formula & method & remark & log10 k$_{des}$ (s⁻¹) at 200 °C & log10 k$_{des}$ (s⁻¹) at 300 °C & log10 k$_{des}$ (s⁻¹) at 400 °C \\
\hline
CH$_{3}$F/NiAl(100) (Al-terminated) & detailed balance with unit sticking on rev-vdW-DF2 & this method missed its lab check on binding energies & 11.2 & 11.7 & 12.1 \\